First-principles data

compound; system; theory; remark; result
amorphous ternary oxide containing gallium and zinc in a mole ratio of 1 to 1; O atom (bonded to 3 Zn at 1.90 to 1.95 Å), pristine, quenched model 5; HSE06 on r²SCAN geometries; "such values missed their lab check; a learned potential made the glass"; C_Q (e²qQ/h) of ¹⁷O 2.69 MHz
fluorinated (-111)-oriented surface of monoclinic-phase HfO2 with fluorine at 18.3 atoms per square nanometre; one impact of a neutral 50 eV Ar atom, normal incidence at 0 K, aimed 0.1 Å off the highest Hf, the path missing an F 1.8 Å above the top by 0.54 Å and a top-level Hf by 0.10 Å, z measured downward from the host's highest atom, negative above it; r²SCAN molecular dynamics; one trajectory, not a mean; "instantaneous penetration depth of the projectile at 0.8 fs -4.95 Å; instantaneous penetration depth of the projectile at 5 fs -4.30 Å; instantaneous penetration depth of the projectile at 9.2 fs -3.65 Å; instantaneous penetration depth of the projectile at 13.7 fs -3.01 Å; instantaneous penetration depth of the projectile at 16.8 fs -2.64 Å; instantaneous penetration depth of the projectile at 20.1 fs -2.35 Å"
bare Co(0001); reaction Ti(NMe2)4 → Ti(NMe2)3* + NMe2* (dissociative adsorption), 0.84 nm² cell; r²SCAN+rVV10; -; "zero-point energy correction to the adsorption energy before reaction 0.00 eV; ZPE correction to the reaction energy, separated reactants → product 0.00 eV"
a regular Si-Si bond with added F near the interface of SiO2 on Si0.5Ge0.5(001) strained to Si; 1.6 Å into the Si0.5Ge0.5 from interface 1; HISS; "one site in one model; the passivant doesn't stay bonded at the defect; its depth differs with its charge; not checked against measurements"; binding energy of F relative to a free F atom (positive if bound), charge state 0 before and after binding 3.63 eV
initially bare Ru(10-10), after adsorbing 6.5 Cl per nm²; reaction 1/2 Cl2(g) → Cl(surface), 0.92 nm² cell; rev-vdW-DF2//r²SCAN+rVV10; "r2SCAN+rVV10 missed its lab check; r2SCAN+rVV10's magnetism here may be an artefact"; "mean ΔE_rxn from zero up to this coverage -2.46 eV; mean ΔE_rxn from 4.4 nm⁻² up to this coverage -2.09 eV"
surface obtained by adding 3.6 Br atoms per nm² to bare Al(111); recoil ejection of AlBr from the surface, kick along the outward normal to the group AlBr as a whole with ligands that it shared with its neighbours, which has 9 Al-Al and 1 Br-Al bonds to the surface and whose Al lies 2.66 Å below the highest atom, 0.83 nm² cell at 0 K; RPBE on r²SCAN geometries; the same calculation in r2SCAN missed its lab check on differences between elements' cohesive energies; energy required to fully detach neutral AlBr without re-optimisation of either fragment 1.96 eV
otherwise H-passivated Si(001)-(2 × 1) surface; reaction PCl3(g) → PCl2* + Cl* (dissociative adsorption) at the two atoms of one dimer (bare Si and bare Si), cell area 2.36 nm²; RPBE//r²SCAN+rVV10; not checked against measurements; "E(pre-reaction complex) − E(surface) − E(gas-phase reactant) 0.00 eV; reaction energy relative to the separated reactants -2.09 eV"
Cl-terminated Ge(100)-(2×1) (one Cl per dimer atom); one impact of a neutral 25 eV Ar atom, normal incidence at 0 K, aimed 0.1 Å off the highest Ge, the path missing an Cl 2.0 Å above the top by 0.70 Å and a top-level Ge by 0.10 Å, z measured downward from the host's highest atom, negative above it; r²SCAN molecular dynamics; one trajectory, not a mean; "slab kinetic energy at 1.2 fs 0.00 eV; slab kinetic energy at 7.1 fs 0.00 eV; slab kinetic energy at 13 fs 0.01 eV; slab kinetic energy at 19.3 fs 0.47 eV; slab kinetic energy at 25.5 fs 4.86 eV; slab kinetic energy at 29.5 fs 10.38 eV"